First-principles data

| formula | symmetry | functional | result |
|---|---|---|---|
| CoFe$_{4}$Cr | No. 123 | DFT (r2SCAN) | interband ε2 (3 eV) 25; interband ε2 (5 eV) 5.7 |
| YbGa2Ge3 | Cmc21 | DFT (r2SCAN) | interband ε2 (3 eV) 28; interband ε2 (5 eV) 8.9 |
| Al$_{2}$Nb$_{4}$CN | No. 164 | DFT (r2SCAN) | interband ε2 (3 eV) 23; interband ε2 (5 eV) 12 |
| Al$_{4}$AgSr$_{2}$Ge$_{3}$ | No. 115 | DFT (r2SCAN) | interband ε2 (0.5 eV) 75; interband ε2 (0.75 eV) 30; interband ε2 (1 eV) 21; interband ε2 (1.25 eV) 19; interband ε2 (1.5 eV) 24; interband ε2 (2 eV) 17 |
| Bi$_{2}$La$_{4}$PN$_{2}$ | No. 12 | r2SCAN+rVV10 | interband ε2 (3 eV) 9.9; interband ε2 (5 eV) 7.7 |
| SnGaIn | No. 69 | DFT (r2SCAN) | interband ε2 (0.5 eV) 185; interband ε2 (0.75 eV) 127; interband ε2 (1 eV) 83; interband ε2 (1.25 eV) 61; interband ε2 (1.5 eV) 44; interband ε2 (2 eV) 22 |
| GaMn$_{3}$ | No. 225 | DFT (r2SCAN) | interband ε2 (3 eV) 13; interband ε2 (5 eV) 11 |
| La2Ni2Ge3 | Cmcm | DFT (r2SCAN) | interband ε2 (0.5 eV) 40; interband ε2 (0.75 eV) 33; interband ε2 (1 eV) 30; interband ε2 (1.25 eV) 21; interband ε2 (1.5 eV) 20; interband ε2 (2 eV) 20 |
| AuY$_{5}$Se$_{4}$ | No. 87 | DFT (r2SCAN) | interband ε2 (0.5 eV) 44; interband ε2 (0.75 eV) 32; interband ε2 (1 eV) 31; interband ε2 (1.25 eV) 20; interband ε2 (1.5 eV) 15; interband ε2 (2 eV) 8.5 |
| Ni$_{2}$BaP$_{3}$ | No. 63 | DFT (r2SCAN) | interband ε2 (0.5 eV) 21; interband ε2 (0.75 eV) 22; interband ε2 (1 eV) 25; interband ε2 (1.25 eV) 16; interband ε2 (1.5 eV) 18; interband ε2 (2 eV) 15 |
| Mg$_{2}$Y$_{2}$Ge$_{3}$ | No. 12 | DFT (r2SCAN) | interband ε2 (3 eV) 12; interband ε2 (5 eV) 9.1 |
| ZnNiNb$_{2}$ | No. 123 | DFT (r2SCAN) | interband ε2 (0.5 eV) 62; interband ε2 (0.75 eV) 47; interband ε2 (1 eV) 38; interband ε2 (1.25 eV) 25; interband ε2 (1.5 eV) 23; interband ε2 (2 eV) 20 |
| Ru$_{3}$Pa | No. 221 | DFT (r2SCAN) | interband ε2 (0.5 eV) 29; interband ε2 (0.75 eV) 75; interband ε2 (1 eV) 91; interband ε2 (1.25 eV) 69; interband ε2 (1.5 eV) 35; interband ε2 (2 eV) 24 |
| AlWSi | No. 107 | DFT (r2SCAN) | interband ε2 (0.5 eV) 0.50; interband ε2 (0.75 eV) 17; interband ε2 (1 eV) 35; interband ε2 (1.25 eV) 19; interband ε2 (1.5 eV) 13; interband ε2 (2 eV) 9.7 |
| MgRu6As4 | P-6m2 | DFT (r2SCAN) | interband ε2 (0.5 eV) 48; interband ε2 (0.75 eV) 48; interband ε2 (1 eV) 38; interband ε2 (1.25 eV) 35; interband ε2 (1.5 eV) 29; interband ε2 (2 eV) 21 |
| AuNiLaCa | No. 38 | DFT (r2SCAN) | interband ε2 (3 eV) 10; interband ε2 (5 eV) 4.3 |
| V$_{6}$SiSb | No. 200 | DFT (r2SCAN) | interband ε2 (3 eV) 18; interband ε2 (5 eV) 7.4 |
| In$_{4}$La$_{2}$CaBa | No. 166 | DFT (r2SCAN) | interband ε2 (0.5 eV) 48; interband ε2 (0.75 eV) 26; interband ε2 (1 eV) 22; interband ε2 (1.25 eV) 27; interband ε2 (1.5 eV) 27; interband ε2 (2 eV) 23 |
| Ti2IrPdCu2Ga2 | P-4m2 | DFT (r2SCAN) | interband ε2 (3 eV) 16; interband ε2 (5 eV) 12 |
| ZnPd$_{2}$ | No. 139 | DFT (r2SCAN) | interband ε2 (0.5 eV) 16; interband ε2 (0.75 eV) 13; interband ε2 (1 eV) 18; interband ε2 (1.25 eV) 21; interband ε2 (1.5 eV) 20; interband ε2 (2 eV) 14 |
| Ni$_{4}$Ge$_{3}$Te | No. 25 | DFT (r2SCAN) | interband ε2 (0.5 eV) 82; interband ε2 (0.75 eV) 42; interband ε2 (1 eV) 29; interband ε2 (1.25 eV) 25; interband ε2 (1.5 eV) 20; interband ε2 (2 eV) 16 |
| PdYLa | No. 14 | DFT (r2SCAN) | interband ε2 (3 eV) 7.7; interband ε2 (5 eV) 5.9 |
| Co$_{2}$SrSi | No. 194 | DFT (r2SCAN) | interband ε2 (0.5 eV) 8.1; interband ε2 (0.75 eV) 9.4; interband ε2 (1 eV) 13; interband ε2 (1.25 eV) 11; interband ε2 (1.5 eV) 13; interband ε2 (2 eV) 11 |
| GaZn$_{2}$Cu$_{3}$ | No. 65 | DFT (r2SCAN) | interband ε2 (3 eV) 14; interband ε2 (5 eV) 5.9 |